DFT results

DFT (r2SCAN) predicts that BaBi<sub>2</sub>Sb (P4<sub>2</sub>/mmc) has a density of 7.70 g/cm3, a decomposition energy (negative if stable) of 306 meV atom⁻¹, a cohesive energy (E<sub>coh</sub>) of 2.62 eV atom⁻¹ and a Fermi-level density of states of 0.76 per eV per atom.
DFT (r2SCAN) predicts that KHfF<sub>5</sub> (Pnma) has a density of 4.55 g/cm3 and a cohesive energy (E<sub>coh</sub>) of 5.51 eV atom⁻¹.
In the lab, Nb2O5 (phase not stated) shows a density of 4.55 g/cm³ and a cohesive energy of 6.85 eV per atom (atomization enthalpy at 298 K, from measured heats, thermochemical cycle). DFT (r2SCAN) gives N-Nb<sub>2</sub>O<sub>5</sub> a density of 4.46 g/cm3, a decomposition energy (negative if stable) of -71 meV atom⁻¹ and a cohesive energy (E<sub>coh</sub>) of 6.75 eV atom⁻¹.
DFT (r2SCAN) gives ScNb2Zn2 (I4/mmm) a density of 6.79 g/cm3, a decomposition energy (negative if stable) of 143 meV atom⁻¹, a cohesive energy (E<sub>coh</sub>) of 4.07 eV atom⁻¹ and a Fermi-level density of states of 0.95 per eV per atom.
r²SCAN+rVV10 gives NaSr<sub>2</sub>SbS<sub>4</sub> (Cm) a density of 3.54 g/cm3, a decomposition energy (negative if stable) of 11 meV atom⁻¹ and a cohesive energy (E<sub>coh</sub>) of 4.16 eV atom⁻¹.
DFT (r2SCAN) gives LiSn<sub>2</sub> (P4/mmm) a density of 5.83 g/cm3, a decomposition energy (negative if stable) of 114 meV atom⁻¹, a cohesive energy (E<sub>coh</sub>) of 2.80 eV atom⁻¹ and a Fermi-level density of states of 0.36 per eV per atom.
DFT (r2SCAN) predicts that CuNbO<sub>3</sub> (R3c) has a density of 6.12 g/cm3, a decomposition energy (negative if stable) of 75 meV atom⁻¹ and a cohesive energy (E<sub>coh</sub>) of 5.85 eV atom⁻¹.
Experimentally, TlSbTe2 (R-3m) has a density of 7.34 g/cm³ (X-ray density). rev-vdW-DF2 predicts that TlSbTe<sub>2</sub> (R-3m) has a density of 7.14 g/cm3 and a decomposition energy (negative if stable) of -22 meV atom⁻¹.
DFT-PBEsol gives CaSn (Cmmm) a density of 4.89 g/cm3 and a Fermi-level density of states of 0.33 per eV per atom.
DFT (r2SCAN) predicts that LiCa2NiN2 (Pmmm) has a density of 3.18 g/cm3, a decomposition energy (negative if stable) of -6 meV atom⁻¹, a cohesive energy (E<sub>coh</sub>) of 4.10 eV atom⁻¹ and a Fermi-level density of states of 0.20 per eV per atom.
DFT (r2SCAN) gives RbSbBr2F2 (P21/m) a density of 3.98 g/cm3, a decomposition energy (negative if stable) of 40 meV atom⁻¹ and a cohesive energy (E<sub>coh</sub>) of 3.21 eV atom⁻¹.
r²SCAN+rVV10 predicts that InSb<sub>2</sub>S<sub>4</sub>Cl (C2/m) has a density of 4.74 g/cm3, a decomposition energy (negative if stable) of 28 meV atom⁻¹ and a cohesive energy (E<sub>coh</sub>) of 3.32 eV atom⁻¹.